Q: What does rev-vdW-DF2 give for atomic C on the ferromagnetic Ni(111) surface (2.1 C atoms/nm², most stable site)?
A: The largest displacement of a host atom is 0.09 Å and the strain energy of the host lattice is 0.11 eV.

Q: What does r2SCAN meta-GGA give for a single interstitial Pd atom in a-Ta<sub>50</sub>N<sub>32</sub>O<sub>18</sub> (largest interstitial voids as initial sites, relaxed, arithmetic mean over sites) (remark: a learned potential made the glass)?
A: The Bader charge of Pd (at the easiest hop's saddle) is -0.21 e, the Bader volume of Pd (at the easiest hop's saddle) is 19.6 Å³, the magnetic moment of Pd (at the easiest hop's saddle) is 0 μB and the distance from Pd to its nearest atom (at the easiest hop's saddle) is 2.23 Å.

Q: What does r2SCAN meta-GGA give for W substituting for Ni at the coincidence interface of NiAl(110) with bcc Ta(110) (one solute atom per 0.70 nm², matched at 2:3 surface cells, rotated by 0°, Ta strained by 0.1% and 0.1%) (remark: not checked against measurements; an idealized interface, with no sites tried inside the Ta; the conductor would break within itself first)?
A: The free-surface segregation energy from a substitutional site in bulk NiAl (negative if bound) (solute on the NiAl fracture surface) is -0.10 eV.

Q: What does RPBE give for the Hf-doped (11-22)[1-100] symmetric tilt GB in hcp Ru (Γ = 1/0.95 atoms/nm²) (remark: the same calculation in r2SCAN missed its lab check)?
A: The segregation energy from a substitutional site in bulk Ru (negative if bound) (most stable site) is -0.53 eV.

Task: estimate the LAK on r²SCAN geometries result for an O atom (bonded to 2 In and 1 Zn; to 3 In and 1 Zn without the defect; 3.48 Å from the defect) at an O vacancy (charge +2; the missing O was bonded to 2 In, 1 Ga and 1 Zn; nearest metals Ga at 1.6 Å, Zn at 2.1 Å, In at 2.6 Å, In at 2.8 Å and Zn at 3.4 Å) in amorphous In-Ga-Zn oxide (In:Ga:Zn = 2:1:2) (remark: such values missed their lab check; a learned potential made the glass).
Answer: quadrupole coupling C_Q of ¹⁷O 5.12 MHz

Q: What does r²SCAN-D4//ωB97X-D3(BJ) give for the homogeneous gas reaction in which Co(CH<sub>2</sub>CHCH<sub>2</sub>)(CO)<sub>3</sub> and SiCl<sub>4</sub> swap ligands to yield CoCl(CO)<sub>3</sub> and SiCl<sub>3</sub>CH<sub>2</sub>CHCH<sub>2</sub> (remark: not checked against measurements)?
A: The transition-state enthalpy at 298 K (relative to the separated reactants, triplet path, step 2 of 2) is 157.6 kJ/mol.

Q: What does HSE06 ΔSCF on r²SCAN+rVV10 geometries give for a C atom (in C4H13HfN2O; bonded to 3 H and N; one of 4 alike) of the adsorbed product of the step O-Hf(NMe2)3* + H2O → O-Hf(NMe2)2(OH)* + HNMe2 (earlier: Hf(NMe2)4 binds at O-H and loses NMe2 as HNMe2) on hydroxylated monoclinic ZrO2(-111), with 4.5 bridging OH per nm² (coverage 0.75 per nm²) (remark: its lab check passed, but had no case like this; the product may have lower forms)?
A: The core-level C 1s binding energy (from the vacuum level of the adsorbate-free surface, calibrated to one measured line) is 290.10 eV.

Q: What does RPBE on rescaled PBEsol geometries give for the (100) facet of platinum (Pt) (space group Fm-3m, no. 225) (unreconstructed surface) (remark: not checked against measurements)?
A: The surface energy is 1.6 J/m².
When Pt (Fm-3m) is measured, the mean surface energy is 2.28 J/m² (solid at melting point).